{"formula": "AgBC₄N₄", "sg": "P4̄3m", "xc": "r2SCAN+rVV10", "strong optical absorption onset E_onset at 10 μm⁻¹ [eV]": 4.666, "power reflection coefficient at 589 nm [%]": 6.186, "589 nm refractive index": 1.662, "extinction coefficient k at 589 nm": 0.000, "193 nm refractive index": 1.611, "extinction coefficient k at 193 nm": 0.007}
{"formula": "CuPd₅ intermetallic", "sg": "R32", "xc": "EAM (force field)", "volume per atom [Å³/atom]": 14}